According to HSE06 on r2SCAN geometries, MgZnO₂, Pmc2₁ phase, with 6.25% of Mg replaced by W (1.3 × 10^21 cm^-3) (ordered alloy, periodic array of neutral dopants, at the undoped r2SCAN lattice, site symmetry m, no spin-orbit coupling) (remark: not checked against measurements; another form is close in energy, and other methods may prefer it) has a mean energy of the second-lowest minority-spin W d level in the conduction band (above the valence band edge) of 6.60 eV, a bottom of the second-lowest minority-spin W d level in the conduction band (above the valence band edge) of 6.25 eV, a top of the second-lowest minority-spin W d level in the conduction band (above the valence band edge) of 7.08 eV, a filling of the second-lowest minority-spin W d level in the conduction band of 0.0 % and a share on W of the second-lowest minority-spin W d level in the conduction band of 52 %.